Computed values

cubic In4PTe3 (space group Pm-3m) was studied in PET-OMAD-S (machine-learned potential) (remark: doubtful: the cell and its end members may not have kept one structure), where its E_mix (ref. InTe and InP, both Fm-3m) equals 70.24 meV per atom. cubic In4P3Te (space group Pm-3m) was studied in PET-OMAD-S (machine-learned potential) (remark: doubtful: the cell and its end members may not have kept one structure), where its E_mix (ref. InTe and InP, both Fm-3m) equals 88.50 meV per atom.